Simulation summary

ordered CsPbCl1.5Br1.5 (P4mm, tetragonal)
functional: PBEsol
mean atomic volume: 38.3 Å³ per atom

PtIr3GeSi3 (Pm, monoclinic)
functional: PBE
average nearest-neighbor distance at the 10-coordinate Ir site: 2.688 Å

marcasite-type NiAs2, +2.4% biaxial (001) strain at constant perpendicular cell length
functional: MACE-MPA-0 (machine-learned potential)
strain-induced change in total energy: 15.17 meV atom⁻¹
average in-plane stress (tensile positive): 5.652 GPa

ordered CdSe0.5Te0.5 (P-4m2, tetragonal)
functional: PBE
mean atomic volume: 32.6 Å³ per atom

ordered Zr0.5Ti0.5O2 (P2/c, monoclinic), +2% biaxial strain parallel to (010)
functional: PBEsol
strain-induced change in total energy: 5.533 meV atom⁻¹
average in-plane stress (tensile positive): 3.635 GPa

CuRuRhNi (F-43m, cubic)
functional: PET-OMat-S (machine-learned potential)
lowest zone-centre optic mode frequency (negative when imaginary): 154.4 1/cm

PbZnSTe (P4/mmm, tetragonal), pressurized to 0.5 GPa
functional: SCAN
near-Fermi-level density of states (DOS, window half-width ≈ 0.2 eV): 0.309 states/eV per atom
Fermi velocity averaged over the Fermi surface: 5.704 10⁵ m/s

Lu2Gd2C7 (P21/c, monoclinic)
functional: PBE+U
mean atomic volume: 14.3 Å³ per atom

ordered Ta0.5Nb0.5P (Imm2, orthorhombic)
functional: PET-MAD-S 1.6 (machine-learned potential)
lowest zone-centre optic mode frequency (negative when imaginary): 147.4 1/cm

TiSnS4 (Imma, orthorhombic), +1% [010] uniaxial strain
functional: LDA
mean atomic volume: 20.4 Å³ per atom

GaBP2 (P-4m2, tetragonal), same cell size and shape as InBP2
functional: SevenNet-0 (machine-learned potential)
lowest zone-centre optic mode frequency (negative when imaginary): 155.4 1/cm

ordered TiSi0.625Ge0.375 (P2/m, monoclinic), +3% biaxial strain parallel to (001)
functional: PBEsol
near-Fermi-level density of states (DOS, window half-width ≈ 0.4 eV): 0.593 states/eV per atom
strain-induced change in total energy: 11.38 meV atom⁻¹
average in-plane stress (tensile positive): 3.710 GPa